Within PET-OMAD-S (machine-learned potential), BaCaTi2O6 (Fm-3m) is found to have an atomic volume of 12.0 Å^3/atom.